crystal & theory & remark & dissociative adsorption barrier of gas-phase H2S (r2SCAN) [eV] \\
\hline
hexagonal Pd2Ge (11-21) surface & r²SCAN & on the second side of (11−21), with the saddle 0.64 eV below the gas & 0.00 \\